Simulation summary

Calculations on cesium tantalate [P4mm] (temperature: 300) with self-consistent phonons (a learned potential corrected by r²SCAN, on DFT's structure as the potential relaxed it when warm) yield a lowest static phonon frequency in the supercell at 300 K (SCPH, r2SCAN-corrected potential) of 34 cm-1, a static frequency of the softest cell-doubling mode at 300 K (SCPH, r2SCAN-corrected potential) of 42 cm-1, a static frequency of the lowest Γ-point optical phonon at 300 K from SCPH with an r2SCAN-corrected potential of 75 cm-1, a static ω of the lowest optical phonon at Γ (if polar, T = 300 K, SCPH, r²SCAN-corrected ML potential) of 75 cm-1, a SCPH anharmonicity parameter σ at T = 300 K with an interatomic potential corrected to the r2SCAN level of 0.21 and a SCPH volume V at T = 300 K with an interatomic potential corrected to the r2SCAN level of 18.31 Å^3/atom.
Calculations on MgSrAsH [P3m1] (temperature: 300) with self-consistent phonons (a learned potential corrected by r²SCAN, on DFT's structure as the potential relaxed it when warm) yield a lowest static phonon frequency in the supercell at 300 K (SCPH, r2SCAN-corrected potential) of 40 cm-1, a static frequency of the softest cell-doubling mode at 300 K (SCPH, r2SCAN-corrected potential) of 67 cm-1, a static frequency of the lowest Γ-point optical phonon at 300 K from SCPH with an r2SCAN-corrected potential of 93 cm-1, a static ω of the lowest optical phonon at Γ (if polar, T = 300 K, SCPH, r²SCAN-corrected ML potential) of 93 cm-1, a SCPH anharmonicity parameter σ at T = 300 K with an interatomic potential corrected to the r2SCAN level of 0.30 and a SCPH volume V at T = 300 K with an interatomic potential corrected to the r2SCAN level of 20.70 Å^3/atom.